| formula | symmetry | case | theory | remark | result |
|---|---|---|---|---|---|
| single interstitial Pd atom in a-Ti42Si8N50 | - | starting positions at the largest voids, after relaxation, mean over sites | DFT (r2SCAN) | not checked against measurements; a learned potential made the glass; an estimate, as the glass settled further at some sites; the glass settled further at some sites | solution energy (against bulk Pd) -0.16 eV |
| clean Pt(110) | - | recoil ejection of Pt from the surface, outermost Pt pushed directly away from the surface along its normal, 7 Pt-Pt bonds holding it, 0.87 nm² cell at 0 K | r2SCAN molecular dynamics | this method missed its lab check on differences between elements' cohesive energies; r2SCAN probably overstates the slab's magnetism; from the kinematics of one elastic head-on hit from behind, so not a sputtering threshold | minimum He ion energy to give the threshold recoil 86.2 eV; minimum Ne ion energy to give the threshold recoil 20.0 eV; minimum Ar ion energy to give the threshold recoil 12.0 eV; minimum Kr ion energy to give the threshold recoil 8.08 eV; minimum Xe ion energy to give the threshold recoil 7.06 eV; minimum electron energy to give the threshold recoil 426 keV |
| amorphous In-Ga-Zn oxide (In:Ga:Zn = 1:4:1) | - | O atom (bonded to 2 In, 1 Ga and 1 Zn; 3.21 Å from the defect) at interstitial H (charge -1; as H on metal; nearest metals In at 1.9 Å, Ga at 1.9 Å, Zn at 2.6 Å, Ga at 2.8 Å and Zn at 3.1 Å) | DFT (r2SCAN) | such values missed their lab check; a learned potential made the glass; usually not the lowest form at this charge; includes a lasting rearrangement of the glass | quadrupole coupling C_Q of ¹⁷O -2.43 MHz; field-gradient asymmetry η 0.48 |
| wurtzite gallium nitride | P6_3mc | Mg_Ga–Sn_Ga complex, charge 0, atom: Sn with 4 N at 2.01 to 2.07 Å, part of the defect | r2SCAN ΔSCF | such values missed their lab check, which had only other elements | core-level Sn 3d binding-energy shift (relative to Sn on Ga's site at charge +1) -0.48 eV; initial-state part of the Sn 3d shift (relative to Sn on Ga's site at charge +1) -0.49 eV; final-state (screening) part of the Sn 3d shift (relative to Sn on Ga's site at charge +1) 0.01 eV |
| reactant complex of the gas-phase protolysis Ni(Me-amd)2 + HCOOH → Ni(Me-amd)(HCOO) + HMe-amd | - | singlet; HMe-amd: N,N'-dimethylacetamidine, Me-amd: N,N'-dimethylacetamidinate | ωB97X-D3(BJ) | - | H-N distance (bond that the reaction forms) 1.69 Å; H-N Mayer bond order (bond that the reaction forms) 0.08 |
| Ni2Al3 intermetallic | P-3m1 | randomly distributed N_Ni substitutional defects, 6.0 defects per 100 lattice sites, i.e. 15% of the Ni sublattice | DFT (PBEsol) | many defects may have changed form on relaxing | typical distance from N to the nearest N 2.97 Å; typical distance from N to the nearest Ni 3.33 Å; typical distance from N to the nearest Al 1.89 Å; typical distance from Ni to the nearest Ni 2.66 Å; typical distance from Ni to the nearest Al 2.38 Å; typical distance from Al to the nearest Al 2.70 Å |
| reaction Ru(C6H6)(tmm)* + O* → Ru(cyclo[CCHCHCHCHCH])(tmm)* + OH* on Ru(0001) precovered with 10.1 O per nm² | - | 1.59 nm² cell, tmm: trimethylenemethane | r2SCAN+rVV10//rev-vdW-DF2 | the same calculation in rev-vdW-DF2 missed its lab check on clean surfaces' barriers; only an estimate, as no saddle converged | activation barrier from the separately adsorbed reactants 1.29 eV |
| regular Si-O bond near the interface of SiO2 on relaxed Si0.25Ge0.75(001) | - | 2.1 Å into the amorphous SiO2 from interface 1, total charge 0, reaction: among the atoms of Si-O + H2, a step that breaks Si-O and H-H and forms Si-H and O-H | hybrid DFT (HSE06) | one path at one site in one model; not checked against measurements | reaction energy (final less initial state) 1.81 eV |